Calculated properties

Crystal & Symmetry & System & Method & Remark & Result \\
\hline
Zn$_5$Se$_4$S & I$\bar{4}$ & (120) surface plane & r²SCAN+rVV10 & - & surface energy 0.58 J/m2 \\
barium metaantimonate & P$\bar{3}$1m & - & HSE & - & computed least direct gap 5.01 eV; density 5.58 g/cm³; energy above competing phases -181 meV/atom \\
TiNb4In & Cm & - & r²SCAN & 31% if the elements aren't told apart & share of the equilibrium shape on its main form of face 20 % \\
La5TcSn2 & Pnma & - & r²SCAN+rVV10 & - & density 6.82 g/cm³; energy above competing phases -45 meV/atom; cohesive energy 4.96 eV/atom; states at Fermi level 0.67 per eV per atom \\
2H-carborundum & - & interstitial gallium atom (Ga$_{\mathrm{i}}$) & the study of a defect (r²SCAN, against HSE06's band edges) & - & defect's formation energy in mid-gap, under the growth that favours it 9.02 eV; interstitial's formation energy in mid-gap, from its element 9.02 eV \\
LaSn$_5$ & Pmma & - & r²SCAN+rVV10 & - & shear modulus 21 GPa; Young's modulus 57 GPa \\
MnFe$_2$Co$_3$ & P4/mmm & (103) surface plane & r²SCAN & - & work function 4.69 eV \\
Cs4CaF6 & R-3c & (11-20) surface & r²SCAN+rVV10 & - & surface energy 0.29 J/m2 \\